Crystal & Symmetry & System & Method & Work function [eV] & measured \\
\hline
rock-salt SnAs(100) surface & #225 & - & r2SCAN & 4.28 & - \\
Gd4Co3Ga16 & P4/mmm & (111) surface & r2SCAN & 3.72 & - \\
Ni3Sn-type GdAl3(30-31) surface & - & - & r2SCAN & 3.75 & - \\
rutile RuO2(100) surface & - & - & r2SCAN & 5.94 & RuO2 (P42/mnm): work function 4.9 eV \\
Tm3CdN(210) surface & #221 & - & r2SCAN & 2.98 & - \\
Sc3Se(101) surface & #62 & - & r2SCAN & 3.19 & - \\
CaAcIn & P63/mmc & (10-13) surface & r2SCAN & 2.97 & - \\
HfCuSi(101) surface & #62 & - & r2SCAN & 4.58 & - \\
Mo3Ni(310) surface & #223 & non-spin-polarized & r2SCAN & 4.37 & - \\
YNiGe2 & Cmcm & (110) surface, no spin & r2SCAN & 3.41 & - \\
ThTcGe2(101) surface & #62 & - & r2SCAN+rVV10 & 3.92 & - \\
Ca2Pd3Ge(11-26) surface & #166 & - & r2SCAN+rVV10 & 3.30 & - \\